DFT results

an extra Co atom in hydrogenated amorphous silicon carbonitride (SiCN:H) with 39% H, charge 0, mean over cells' lowest sites
functional: PBEsol on r2SCAN geometries
remark: not checked against measurements; the glass is a bond-switching model; this method may prefer other sites
formation energy in the Co-rich limit (bulk Co reference): 2.33 eV
solution energy (atomic Co reference): -3.49 eV

interstitial H in amorphous In-Ga-Zn oxide (In:Ga:Zn = 2:3:1), Fermi level at the conduction band minimum, against ½H2
functional: HISS
remark: a learned potential made the glass; not checked against measurements; some of its traps are shallow in r2SCAN, and may ionise in a larger cell
σ(E_f) over sites, q = -1: 0.51 eV

gas-phase electron-impact dissociative ionization CH₂Br₂ + e⁻ → H⁺ + CHBr₂ + 2e⁻
functional: CCSD(T)//ωB97X-D3(BJ)
thermochemical threshold E_th(0 K): 17.72 eV

O vacancy with added H near the amorphous SiO₂/amorphous InGaZnO₄ interface (model 2), 1.7 Å into the a-SiO₂ from interface 1
functional: HISS
remark: one site in one model; includes a wider rearrangement of the stack; the passivant doesn't stay bonded at the defect; an unsure charge correction; not checked against measurements
ΔE_pass relative to H₂ molecules, E_F at mid-gap of a-InGaZnO₄ (negative = exothermic): -2.29 eV

Al(111) bearing 3.6 terrace Cl per nm², etch step *AlCl + *Cl → AlCl2(g) (the Al is an adatom, and takes Cl from the terrace), 1.10 nm² surface cell
functional: r2SCAN+rVV10
remark: another form of the site takes a further ligand with no barrier; other bonds change too; the open-shell product is less sure
zero-point contribution to ΔE_rxn to the separated products: -0.02 eV

self-trapped holes (a peroxide at charge +2) in amorphous In-Zn oxide (In:Zn = 1:5), charge +2, as a peroxide ion, with O bonded to Zn at 2.03 Å, Zn at 2.09 Å, Zn at 2.17 Å, and O bonded to Zn at 2.03 Å, Zn at 2.11 Å, Zn at 2.19 Å
functional: DFT-r2SCAN
remark: a learned potential made the glass; the holes would rather be in the valence band
distance between the two bonded oxygen atoms: 1.502 angstrom
highest harmonic vibrational frequency of the defect atoms (host fixed): 804 cm⁻¹
average Bader effective charge of the O in question: -0.70 e

a-SiO₂ with an OH site density of 4.1 sites/nm², reaction O-H* + Mo(cht)(CO)3 → O-Mo(CO)3(cht·H)* (Mo(cht)(CO)3 = tricarbonyl(cycloheptatriene)molybdenum) at a full inhibitor layer of trimethoxy(propyl)silane (bound by Si(nPr)(OMe)3 + H* → SiC5H13O2* + CH4O; 2.8 per nm²), less one molecule per cell,, 1.45 nm² supercell, gas pressure 10 Pa
functional: transition-state theory on ωB97M-V//r2SCAN+rVV10
remark: not checked against measurements; an unconfirmed saddle; one patch of a glass that a learned potential made; the product can fall back, so it assumes a further step that takes 1 s; the slab has a lower form; with estimated vibrations
log10 of the site-normalized net reaction rate in s⁻¹ at 150 °C, with competing channels neglected: -7.7
log10 of the site-normalized net reaction rate in s⁻¹ at 250 °C, with competing channels neglected: -8.8
log10 of the site-normalized net reaction rate in s⁻¹ at 350 °C, with competing channels neglected: -9.7

TaF₄ on the Al-terminated (110) surface of Al₃Ta
functional: rev-vdW-DF2
remark: this method missed its lab check on binding energies
adsorption Gibbs free energy ΔG_ads(T, p) at T = 200 °C and p = 10 Pa, harmonic approximation: -1.68 eV
adsorption Gibbs free energy ΔG_ads(T, p) at T = 300 °C and p = 10 Pa, harmonic approximation: -1.39 eV
adsorption Gibbs free energy ΔG_ads(T, p) at T = 400 °C and p = 10 Pa, harmonic approximation: -1.11 eV